Simulation summary

SrGa4 in I4/mmm, Cd substituting for Ga (4-fold site), 5% Cd
functional: GGA-PBEsol
density of states within about 0.4 eV of the Fermi level: 0.250 states/eV per atom

trigonal PtBi2 in P31m, Sn_Bi defect (site 2 of 3), 1 out of 18
functional: WC
density of states within about 0.4 eV of the Fermi level: 0.413 states/eV per atom

RhPt in R-3m, Ni_Pt defect, x_Ni = 25%
functional: GGA-PBEsol
density of states within about 0.4 eV of the Fermi level: 1.480 states/eV per atom
spin polarisation near the Fermi level: -10.28 %
largest spin moment on one atom: 0.931 μB

MoP in P3m1, neutral P vacancy, 36-atom cell
functional: GGA-PBE
density of states within about 0.4 eV of the Fermi level: 0.526 states/eV per atom

ZnSiSb2 in R3m, Ag_Zn defect, 1 out of 7
functional: optB88-vdW
density of states within about 0.4 eV of the Fermi level: 0.257 states/eV per atom

B20 NiSi in P213
functional: GGA-PBE
remark: doubtful: the average over energy may be far from the value at the Fermi level itself, and can even change the other way
density of states within about 0.4 eV of the Fermi level: 0.380 states/eV per atom

HfSSe in P-6m2, As substituting for Se, 1 in 8
functional: r2SCAN+rVV10
remark: doubtful
density of states within about 0.4 eV of the Fermi level: 0.235 states/eV per atom

Hf5GaSn3 in P63/mcm
functional: DFT-LDA
density of states within about 0.4 eV of the Fermi level: 0.556 states/eV per atom

HfSnS2Se2, Cl_S defect in a sheet, x_Cl = 25%
functional: r²SCAN
density of states within about 0.4 eV of the Fermi level: 0.177 states/eV per atom

NbSiC2 in R3m
functional: revPBE
density of states within about 0.4 eV of the Fermi level: 0.404 states/eV per atom

pyrite-type OsS2 in Pa-3
functional: GGA-PBEsol
remark: doubtful: the average over energy may be far from the value at the Fermi level itself, and can even change the other way
density of states within about 0.4 eV of the Fermi level: 0.057 states/eV per atom

NbMoSe3Te in P3m1, Sc_Nb defect, 1 out of 4
functional: LAK
remark: doubtful: the average over energy may be far from the value at the Fermi level itself, and can even change the other way
density of states within about 0.4 eV of the Fermi level: 0.273 states/eV per atom

PtPd3Ni2Si3 in Amm2, neutral Si_Ni defect, 36 atoms/cell
functional: r²SCAN
density of states within about 0.4 eV of the Fermi level: 0.224 states/eV per atom

Si3GeCSn in Cm
functional: rSCAN
remark: doubtful
density of states within about 0.4 eV of the Fermi level: 0.121 states/eV per atom

ZrMoS4 in R3m, Hf_Zr defect, 1 out of 4
functional: rev-vdW-DF2
remark: doubtful
density of states within about 0.4 eV of the Fermi level: 0.178 states/eV per atom

MoNiSi in F-43m, Ge_Si defect, 1 out of 8
functional: GGA-PBE
density of states within about 0.4 eV of the Fermi level: 0.981 states/eV per atom
spin polarisation near the Fermi level: 19.97 %
net spin moment of the cell: 12.79 μB
largest spin moment on one atom: 1.174 μB